CsNaCd2P2 [P-3m1]; r²SCAN; V/N 27.0 Å^3/atom
MoSe2 [P-6m2, No. 187]; HSE; calculated min. direct gap 1.906 eV; vs experiment: MoSe2 (2H, P63/mmc): smallest direct gap 1.6 eV
NbRuSi [I4mm]; GGA-PBEsol; softest optical mode frequency at q = 0 (negative if unstable) 170.2 cm^-1; phonon-limited basal-plane resistivity at 300 K 37.37 micro-ohm cm; phonon-limited resistivity along the c axis at 300 K 52.86 micro-ohm cm; electron-phonon mass enhancement parameter λ 0.655; electron mean free path (EMFP) at 300 K 3.077 nm
InAl3P3Sb [P3m1, No. 156]; LDA; bulk modulus 73 GPa
Cs4ZnAsP [R3m]; GGA-PBEsol (remark: doubtful); mean clamped-ion dielectric constant 5.376; direction-averaged n(0) 2.319
CsCdTlCl6 [P312, No. 149], (0001) biaxial strain, ε = +1.5%; r²SCAN; softest optical mode frequency at q = 0 (negative if unstable) 42.21 cm^-1; mean clamped-ion dielectric constant 2.761; direction-averaged n(0) 1.662
Cu4SnSb [R-3m, No. 166]; GGA-PBEsol; formation enthalpy 0.14 eV/atom
TiAlSi [P3212]; r²SCAN; DOS within ~0.2 eV of EF 0.690 states/eV per atom